Ti2TaMo2 [R-3m] by PBEsol (remark: without LO-TO splitting) => ω_max(Γ) 255 cm⁻¹
Sn3MnO [Pm-3m] by r2SCAN => volume 21 Å3/atom
Al3NP2 [P3m1], at 10 GPa by PET-MAD-S 1.6+D3(BJ) (machine-learned potential) => volume 15 Å3/atom
HfZrAsP [R3m] by PET-OMat-S (machine-learned potential) => Voigt–Reuss–Hill shear modulus 74.09 GPa, Hill-averaged Young's modulus 186.7 GPa, elastic constant C11 206.9 GPa, elastic constant C12 66.12 GPa, elastic constant C13 105.1 GPa, elastic constant C33 204.9 GPa